DFT results

compound  symmetry  case  functional  result
Se$_{10}$Ti$_{4}$Zr  P$\bar{3}$m1  neutral $\mathrm{v_{Se}}$ (site 3 of 5), 45-atom cell  HSEsol  mean density of states in a window of roughly ±0.4 eV centred on E$_{F}$ 0.279 states/eV per atom
NiRu$_{3}$Sc$_{2}$  R$\bar{3}$m  $\mathrm{Zr_{Sc}}$, 1 in 8  DFT-PBEsol  mean density of states in a window of roughly ±0.4 eV centred on E$_{F}$ 0.867 states/eV per atom
P$_{2}$S$_{4}$Zr$_{5}$  R$\bar{3}$m  -  DFT-r2SCAN  mean density of states in a window of roughly ±0.4 eV centred on E$_{F}$ 0.345 states/eV per atom
CuGaSe$_{4}$Zn$_{2}$  R3m  neutral $\mathrm{v_{Cu}}$, 32-atom cell  BEEF-vdW  mean density of states in a window of roughly ±0.4 eV centred on E$_{F}$ 0.205 states/eV per atom
Pt$_{5}$Rh$_{2}$Ru$_{7}$  P3m1  -  r2SCAN+rVV10  mean density of states in a window of roughly ±0.4 eV centred on E$_{F}$ 1.157 states/eV per atom
BaCu$_{2}$O$_{6}$Sr$_{3}$  C2  -  DFT-r2SCAN  mean density of states in a window of roughly ±0.4 eV centred on E$_{F}$ 0.135 states/eV per atom; excess enthalpy over a mechanical mixture of Immm Ba$_{2}$CuO$_{3}$ and Immm Sr$_{2}$CuO$_{3}$ 18.74 meV per atom
Ir$_{3}$Mg$_{2}$Zr  P2/m  -  SCAN+rVV10  mean density of states in a window of roughly ±0.4 eV centred on E$_{F}$ 0.303 states/eV per atom
O$_{4}$TaV  I$\bar{4}$m2  $\mathrm{Cd_{V}}$, 1 in 5  DFT-HSE06  mean density of states in a window of roughly ±0.4 eV centred on E$_{F}$ 0.086 states/eV per atom; spin polarization near E$_{F}$ 100 %; total spin moment m$_{s}$ of the cell 7 Bohr magnetons; largest on-site spin moment 1.456 Bohr magnetons